DFT results

PET-OMat-S (machine-learned potential) run on CsCl-type AlSc finished: bulk modulus B = 77 GPa
DFT-LDA run on ZnCdTe2 (P3m1), (11-20) slab, 6.6 Å film finished: ionisation energy = 5.69 eV
r2SCAN meta-GGA run on CsOs2O6 (I41/amd), neutral O vacancy, 36-atom cell, from the pure elements (remark: doubtful) finished: ΔE_f = 2.95 eV
WC run on As2S3, nanosheet (remark: doubtful: it includes the strain energy of another functional's geometry) finished: heat of formation = -0.09 eV/atom